Task: estimate the PET-OMAD-S (machine-learned potential) result for C15 HfMo2 (remark: without LO-TO splitting).
Answer: highest optical phonon frequency at Γ 330 cm-1

Q: What does PET-OMat-S (machine-learned potential) give for breithauptite (NiSb) (space group P63/mmc) (remark: without LO-TO splitting)?
A: The highest optical phonon frequency at Γ is 255 cm-1.